According to GGA-PBE, ordered WS0.75Se1.25 (space group No. 156) (P3m1 order with 25% unlike pairs) (remark: doubtful: it includes the strain energy of another functional's geometry) has an energy of formation of -0.65 eV per atom.

At the DFT-LDA level, SnPbS2 (space group No. 31) (remark: doubtful: it includes the strain energy of another functional's geometry) shows an energy of formation of -0.55 eV per atom.

According to DFT-LDA, Ge2GaSbTe5 (space group R3m) (remark: doubtful: it includes the strain energy of another functional's geometry) has an energy of formation of -0.11 eV per atom.

At the SevenNet-0 (machine-learned potential) level, Sc2LaAlO6 (space group No. 146) shows an energy of formation of -3.33 eV per atom.

According to rVV10, ZnSnO2 (space group No. 129) has an energy of formation of -1.33 eV per atom.

According to revPBE, Ag2F3 (space group No. 167) (remark: doubtful: it includes the strain energy of another functional's geometry) has an energy of formation of -0.93 eV per atom.

At the GGA-PBE level, Ca2MnVO6 (space group No. 123) shows an energy of formation of -2.52 eV per atom.

According to MACE-MPA-0 (machine-learned potential), Hf2ZrTiS8 (space group P-42m) has an energy of formation of -1.24 eV per atom.

At the GGA-PBEsol level, Na6GeO (space group No. 187) shows an energy of formation of -0.31 eV per atom.

At the PW91 level, HfV3O8 (space group No. 115) shows an energy of formation of -2.71 eV per atom.

According to PET-OMat-S (machine-learned potential), PdCoPt3Ni3 (space group No. 25) has an energy of formation of -0.06 eV per atom.

At the r2SCAN+rVV10 level, Cd2SeTe (space group P4/nmm) (started as Pmn21) shows an energy of formation of -0.50 eV per atom.

As measured, TaB2 (P6/mmm) has a formation enthalpy of -52 kcal/mol (hexagonal). At the GGA-PBE level, AlB2-type TaB2 (space group P6/mmm) shows an energy of formation of -0.65 eV per atom.

According to GGA-PBEsol, Pb8STe7 (space group Pmmm) has an energy of formation of -0.38 eV per atom.

At the r2SCAN meta-GGA level, PtPd2NiSi4 (space group No. 99) (remark: doubtful: it includes the strain energy of another functional's geometry) shows an energy of formation of -0.46 eV per atom.

At the PBE+U level, Cs3Ni2F7 (space group No. 139) shows an energy of formation of -2.65 eV per atom.